Computed values

formula & case & theory & remark & d(Ir–H) [angstrom] & minimum Ir–Ir bond length [angstrom] & max. Ir-Ir bond distance [angstrom] \\
\hline
bare (111)-oriented iridium surface & surface Ir atom (bonded to H and 9 Ir; level with the adsorbate-free surface's top heavy atom; one of 5 alike) beside reacted H2Se (split into Se (on Ir) and 2 × H (on Ir)), 0.98 nm⁻² coverage & r2SCAN+rVV10 & other products may be lower & 1.87 & 2.67 & 2.77 \\